Computed values

clean Mo(110), reaction [C4H9S]* + Ta(NtBu)(NMe2)3 → NMe2* + [C4H9S]Ta(NtBu)(NMe2)2 (Ta(NtBu)(NMe2)3 = (tert-butylimido)tris(dimethylamido)tantalum) at a full inhibitor layer of butanethiol (bound by BuSH → C4H9S* + ½ H2; 5.9 per nm²), less one molecule per cell,, 1.54 nm² cell, gas at 10 Pa / transition-state theory on r2SCAN+rVV10 (remark: not checked against measurements; a structure isn't fully relaxed; a surface atom is drawn up, over an unknown barrier; from a constrained structure, not a true saddle; its electronic state is in doubt; the final products' energy is unknown; with estimated vibrations) / base-10 logarithm of the per-site net rate in s⁻¹ at 150 °C, assuming no competing reactions: -76.5 / base-10 logarithm of the per-site net rate in s⁻¹ at 250 °C, assuming no competing reactions: -63.0 / base-10 logarithm of the per-site net rate in s⁻¹ at 350 °C, assuming no competing reactions: -53.9
wurtzite CoO(0001) with 5.7 bridging OH per nm² (a model of native cobalt oxide), reaction O-H* + Ru(EtCp)2 → O-Ru(EtCp)* + EtCpH (Ru(EtCp)2 = bis(ethylcyclopentadienyl)ruthenium) at a full inhibitor layer of 3-hexyne (bound by hexyne + H* → C6H11*; 2.8 per nm²), 1.40 nm² cell, gas at 10 Pa / transition-state theory on HSE06-D3(BJ)//r2SCAN+rVV10 (remark: not checked against measurements; from a constrained structure, not a true saddle; with estimated vibrations) / log10 of the forward rate constant from the adsorbed state (s⁻¹) at 250 °C: -61.7
clean W(110), MoO2Br2 adsorbed on a full inhibitor layer of bis(dimethylamino)dimethylsilane (bound by SiMe2(NMe2)2 → SiC4H12N* + C2H6N*; 1.3 per nm²), 1.48 nm² cell / transition-state theory on r2SCAN+rVV10 (remark: not checked against measurements; with estimated vibrations) / Arrhenius parameter E$_{a}$ of molecular desorption at 400 °C: 1.41 eV / log10 of the prefactor of molecular desorption in s⁻¹ at 400 °C: 19.1 / base-10 logarithm of the rate constant for desorption of the intact molecule in s⁻¹ at 250 °C: 5.5 / base-10 logarithm of the rate constant for desorption of the intact molecule in s⁻¹ at 400 °C: 8.6 / base-10 logarithm of the rate constant for desorption of the intact molecule in s⁻¹ at 550 °C: 10.5
($\bar{1}$11) facet of monoclinic HfO$_{2}$ bearing 2.3 terminal and 2.3 bridging hydroxyl (OH) groups per square nanometer, reaction O-H* + Ru(tmm)(CO)3 → O-Ru(CO)3(tmm·H)* (Ru(tmm)(CO)3 = tricarbonyl(trimethylenemethane)ruthenium), 1.31 nm² cell / HSE06-D3(BJ)//r2SCAN+rVV10 (remark: r2SCAN+rVV10 missed its lab check on barriers; a lower path may exist; the adsorbed and transition states count from slightly different forms of the surface; the reference surface relaxed to a lower form; the surface rearranged as it relaxed) / ΔE‡ (from the adsorbed state): 1.36 eV
amorphous SiO$_{2}$ with 4.1 OH per 100 Å² of surface, reaction [C8H18O3P]* + Mo(CO)6 → [C8H18O3P]Mo(CO)5* + CO at a full inhibitor layer of octylphosphonic acid (bound by OctPO3H2 + OH* → PC8H18O3* + H2O; 4.1 per nm²), less one molecule per cell,, 1.45 nm² cell, gas at 10 Pa / transition-state theory on HSE06-D3(BJ)//r2SCAN+rVV10 (remark: not checked against measurements; an unconfirmed saddle; one patch of a glass that a learned potential made; the reference layer relaxed to a lower form; the slab has a lower form; with estimated vibrations) / Arrhenius activation energy E$_{a}$ with the adsorbed state as initial state, T = 250 °C: 2.05 eV / log10 of the forward rate constant from the adsorbed state (s⁻¹) at 250 °C: -7.7 / decadic logarithm of the reverse reaction rate constant, k in s⁻¹, at 250 °C: 8.4 / log10 of the reaction probability at 250 °C: -20.2
TiN(100) (clean surface), reaction Ru(EtCp)2 → C14H17Ru* + H* (by C-H scission, on the surface's metal atoms; Ru(EtCp)2 = bis(ethylcyclopentadienyl)ruthenium) at a full inhibitor layer of CF3C2H4SH (bound by CF3C2H4SH → C3H4SF3* + ½ H2; 5.6 per nm²), 1.78 nm² cell / r2SCAN+rVV10 (remark: not checked against measurements; from a constrained structure, not a true saddle) / saddle-point energy relative to the isolated reactants: 5.86 eV / ΔE‡ (from the adsorbed state): 6.56 eV / inhibitor-induced shift in transition-state energy (inhibited minus uninhibited surface, each at its best site): 5.54 eV
clean Cu(111), HfCl4 adsorbed on a full inhibitor layer of benzoic acid (bound by PhCOOH → C7H5O2* + ½ H2; 5.4 per nm²), 1.48 nm² cell, gas at 10 Pa / transition-state theory on r2SCAN+rVV10 (remark: not checked against measurements; with estimated vibrations) / lg θ$_{eq}$ for molecular adsorption at 250 °C, with no reactions considered: -9.7
bare Ru(0001), reaction [C8H18O3P]H* + HfCp(NMe2)3 → [C8H18O3P]Hf(C5H5)(NMe2)2* + HNMe2 (HfCp(NMe2)3 = (cyclopentadienyl)tris(dimethylamido)hafnium) at a full inhibitor layer of octylphosphonic acid (bound by OctPO3H2 → PC8H18O3* + ½ H2; 5.7 per nm²), 1.57 nm² cell / rev-vdW-DF2//r2SCAN+rVV10 (remark: not checked against measurements; a lower path may exist; a structure isn't fully relaxed; an inhibitor lifts off the surface, over an unknown barrier; from a constrained structure, not a true saddle) / saddle-point energy relative to the isolated reactants: 11.49 eV / ΔE‡ (from the adsorbed state): 11.92 eV
amorphous Ta$_{2}$O$_{5}$ with 4.7 OH per nm² after the reaction O-H* + MoO$_{2}$(acac)2 → O-MoO$_{2}$(acac)* + Hacac, H2 adsorbed, 1.27 nm² cell / transition-state theory on optB88-vdW//r2SCAN+rVV10 (remark: not checked against measurements; one patch of a glass that a learned potential made; the precursor's own reaction is doubtful; the reference surface relaxed to a lower form; the slab has a lower form) / Arrhenius parameter E$_{a}$ of molecular desorption at 250 °C: 0.04 eV / base-10 logarithm of the rate constant for desorption of the intact molecule in s⁻¹ at 150 °C: 12.7 / base-10 logarithm of the rate constant for desorption of the intact molecule in s⁻¹ at 250 °C: 12.8 / base-10 logarithm of the rate constant for desorption of the intact molecule in s⁻¹ at 350 °C: 12.9 / base-10 logarithm of the rate constant for desorption of the intact molecule in s⁻¹ at 450 °C: 12.9
Si(100)-(2×1), with one OH and one H on each dimer, and every OH on the same side of the row, MoOCl4 adsorbed, 1.18 nm² cell / r2SCAN+rVV10 (remark: an electron probably moves on adsorption) / adsorption-induced dipole moment per cell, positive if its positive end points away from the surface: -1.13 e Å / adsorption-energy ZPE correction: 0.02 eV / molar entropy of adsorption (harmonic) at 250 °C and 1 bar: -174 J/(mol K)
amorphous MoO3 with 4.1 OH per nm² (a model of molybdenum's native oxide), reaction [C2H3O2]* + MoCl5 → Cl* + [C2H3O2]MoCl4* at a full inhibitor layer of acetic acid (bound by AcOH + OH* → C2H3O2* + H2O; 4.1 per nm²), less one molecule per cell,, 1.46 nm² cell / rev-vdW-DF2//r2SCAN+rVV10 (remark: not checked against measurements; an unconfirmed saddle; one patch of a glass that a learned potential made; the reference layer relaxed to a lower form) / ΔE‡ (from the adsorbed state): 1.30 eV
amorphous Al2O3 with 7.2 OH per nm², reaction C4H11O3Si* + H2 → Si(nBu)(OH)3 + H* at a full inhibitor layer of butyltrihydroxysilane (bound by Si(nBu)(OH)3 + OH* → SiC4H11O3* + H2O; 3.6 per nm²), 1.11 nm² cell / HSE06-D3(BJ)//r2SCAN+rVV10 (remark: r2SCAN+rVV10 missed its lab check on layers' densities and losses; one patch of a glass that a learned potential made; the slab has a lower form) / ΔE‡ (from the adsorbed state): 2.18 eV / saddle-point energy relative to the isolated reactants: 2.16 eV / adsorbed-product state energy with respect to the isolated reactants: 1.60 eV / reaction energy from the separated reactants to the separated products: 2.89 eV / gaseous product desorption energy: 1.29 eV